Q: What does DD-PBE0 on HSE06 geometries give for the V_{O}–V_{La} pair in A-La₂O₃ (defect charge -2, S = 1/2, O position (4 × La, d_avg = 2.39 Å), ~Cs point symmetry)?
A: The total spin population on the La atoms is 0.68 electrons and the total spin population on the O atoms is 0.32 electrons.